Simulation summary

## NiSe (R3m), (11-20) surface, 14.8 Å film
GGA-PBE results
density of states within about 0.2 eV of the Fermi level: 0.510 states/eV per atom

## CaHfNP (#160)
GGA-PBE results
density of states within about 0.2 eV of the Fermi level: 0.156 states/eV per atom
mean Fermi velocity: 5.462 10⁵ m/s

## TiGePTe2 (R3m), sheet, 1 layer
DFT-LDA results
density of states within about 0.2 eV of the Fermi level: 0.441 states/eV per atom

## AuGa, (001)-cut slab, ~9 Å thick, outermost Ga replaced by La
r²SCAN results
remark: doubtful
density of states within about 0.2 eV of the Fermi level: 0.486 states/eV per atom

## (010)-oriented BaSrCuO3 surface (#44), d_slab = 4.0 Å
GGA-PBEsol results
density of states within about 0.2 eV of the Fermi level: 0.745 states/eV per atom

## alpha-AuTi3
r²SCAN results
density of states within about 0.2 eV of the Fermi level: 1.466 states/eV per atom

## titanium monosilicide, (001)-cut slab, thickness t ≈ 10 Å
GGA-PBEsol results
density of states within about 0.2 eV of the Fermi level: 0.846 states/eV per atom

## BaSr (Cmmm), (010) surface, 6.7 Å film
GGA-PBE results
density of states within about 0.2 eV of the Fermi level: 1.401 states/eV per atom

## (100)-oriented indium bismuthide surface (#129), d_slab = 14.9 Å
GGA-PBEsol results
density of states within about 0.2 eV of the Fermi level: 0.432 states/eV per atom

## ZrTiGe2 (#187)
DFT-LDA results
density of states within about 0.2 eV of the Fermi level: 0.229 states/eV per atom
mean Fermi velocity: 3.703 10⁵ m/s

## (110)-oriented TiVCN surface (#123), d_slab = 8.3 Å
GGA-PBEsol results
density of states within about 0.2 eV of the Fermi level: 0.567 states/eV per atom

## Cr2CO (#187)
GGA-PBE results
remark: doubtful
density of states within about 0.2 eV of the Fermi level: 0.792 states/eV per atom
mean Fermi velocity: 3.437 10⁵ m/s
shear modulus (Hill average): 148.1 GPa
Young's modulus (Hill average): 379.8 GPa
elastic constant C11: 491.7 GPa
elastic constant C12: 155.0 GPa

## HfNbS4 (#10), two-dimensional crystal, thickness of 4 layers
DFT-LDA results
remark: doubtful
density of states within about 0.2 eV of the Fermi level: 0.406 states/eV per atom

## body-centered cubic molybdenum
PBE+rVV10L results
density of states within about 0.2 eV of the Fermi level: 0.623 states/eV per atom
mean Fermi velocity: 7.864 10⁵ m/s

## NiPdSi (#216)
GGA-PBEsol results
density of states within about 0.2 eV of the Fermi level: 0.653 states/eV per atom
mean Fermi velocity: 4.763 10⁵ m/s

## (100)-oriented Zr2Ti2NbN5 surface (#12), d_slab = 17.9 Å
r²SCAN results
density of states within about 0.2 eV of the Fermi level: 0.353 states/eV per atom

## SrPd2BiP (#107)
GGA-PBEsol results
density of states within about 0.2 eV of the Fermi level: 0.427 states/eV per atom

## 1T-titanium diselenide (#164), two-dimensional crystal, thickness 1 layer
GGA-PBEsol results
density of states within about 0.2 eV of the Fermi level: 0.310 states/eV per atom

## (010)-oriented Ti3MoN2 surface (#44), d_slab = 8.3 Å
r²SCAN results
density of states within about 0.2 eV of the Fermi level: 0.807 states/eV per atom

## Y2AlSi2 (Immm), (100) surface, 6.1 Å film
GGA-PBEsol results
density of states within about 0.2 eV of the Fermi level: 0.724 states/eV per atom

## (110)-oriented TiWSi4 surface (#22), d_slab = 4.1 Å
GGA-PBE results
density of states within about 0.2 eV of the Fermi level: 0.604 states/eV per atom

## L12 MnNi3 (Pm-3m)
GGA-PBEsol results
density of states within about 0.2 eV of the Fermi level: 1.140 states/eV per atom
mean Fermi velocity: 2.382 10⁵ m/s
spin polarisation near the Fermi level: 11.64 %
largest spin moment on one atom: 3.063 μB
experiment: ordered moment = 3.2 μB (for Mn, ordered alloy)

## scandium monoselenide, (110)-cut slab, ~12 Å thick, outermost Se replaced by Te
GGA-PBEsol results
density of states within about 0.2 eV of the Fermi level: 0.589 states/eV per atom

## ZrPtSe2Te2 (#6), two-dimensional crystal, thickness of 2 layers
GGA-PBEsol results
density of states within about 0.2 eV of the Fermi level: 0.157 states/eV per atom